{"compound": "barium aluminum germanide (BaAlGe)", "space_group": "P63/mmc", "method": "WC", "density of states within about 0.4 eV of the Fermi energy [states/eV per atom]": 0.512}
{"compound": "Sn2Ge3C", "space_group": "Cm", "method": "HSE06", "mean atomic volume [Å³/atom]": 22.0}
{"compound": "CrPt2Al4 intermetallic", "space_group": "C2/m", "system": "Ga on the Al site (11-fold site), 1 in 24", "method": "r²SCAN", "remark": "doubtful: it includes the strain energy of another functional's geometry", "substitution energy E_sub [eV]": 0.61}
{"compound": "LaCu3P2", "space_group": "C2/m", "method": "MACE-MPA-0 (machine-learned potential)", "mean atomic volume [Å³/atom]": 16.4}
{"compound": "BaAl4Se7", "space_group": "Pc", "system": "neutral Se interstitial, 24-atom cell, from the pure elements", "method": "r²SCAN", "energy of formation [eV]": 1.47}
{"compound": "hafnium tin oxide (Hf3SnO8)", "space_group": "P2", "system": "vanadium on the Hf site (site 1 of 3), 1 in 6", "method": "r2SCAN+D3(BJ)", "total spin magnetic moment of the cell [μB]": 1, "largest on-site spin moment [μB]": 0.840}
{"compound": "Rb2AgNbS4", "space_group": "Fddd", "system": "(100) surface, 4.4 Å film", "method": "GGA-PBEsol", "electron work function [eV]": 3.57}
{"compound": "Mg2Cd3S4Se(11-20) surface", "space_group": "R3m", "system": "6.2 Å film", "method": "GGA-PBEsol", "electron affinity (EA) [eV]": 3.80}
{"compound": "monoclinic WO3", "space_group": "P21/c", "system": "Se substituting for W (site 2 of 2), 1 in 8", "method": "HSE06", "remark": "doubtful: the cell isn't fully relaxed", "calculated largest gap near E_F [eV]": 2.536, "calculated E_LUMO − E_HOMO [eV]": 2.536, "measured": "WO3 (P21/c): band gap = 2.8 eV (n-type)"}
{"compound": "dilithium oxide(001) surface", "space_group": "P42/mnm", "system": "4.6 Å film", "method": "HSE06", "electron affinity (EA) [eV]": 1.71}
{"compound": "indium gallium aluminum phosphide (InGa3AlP5)", "space_group": "Cm", "system": "(010) slab, 7.8 Å film", "method": "HSE06", "calculated E_g (direct) [eV]": 2.019}
{"compound": "Sn2Ge7Si7", "space_group": "Pm", "system": "Al on the Sn site (next to 3 Ge and 1 Si), 1 in 4", "method": "HSE06", "calculated E_LUMO − E_HOMO [eV]": 0.000}
{"compound": "W5Ir4Ni", "space_group": "P4/mmm", "system": "(101) surface, 10.8 Å film", "method": "GGA-PBEsol", "calculated energy gap [eV]": 0.00}
{"compound": "cesium vanadium sulfide (CsVS3)", "system": "thin (100)-oriented layer, about 10 Å thick (on the ordered crystal's own axes)", "method": "HSE06", "magnetization M [μB/atom]": 0.10}
{"compound": "Nb5Ru6Pd", "space_group": "Immm", "system": "(010) surface, 10.1 Å film", "method": "HSE06", "density of states within about 0.2 eV of the Fermi energy [states/eV per atom]": 0.409}
{"compound": "Rb2CdFCl3", "space_group": "Immm", "method": "LDA", "CBM effective mass [mₑ]": 0.45}